Within r²SCAN shifted to the HSE06 gap+SOC, Sr2AuP [Fm-3m] is found to have a direct-transition absorption coefficient α(589 nm) of 48 per μm and a maximum theoretical PV efficiency for a 0.5-micrometer-thick absorber (direct absorption only) of 25.9 %.
Ca2MgAl [Fm-3m] was studied in r2SCAN meta-GGA, where its color coordinate L* equals 83, its CIE 1976 a* coordinate equals -2, its color parameter b* equals -3 and its CIELAB chroma C* equals 4.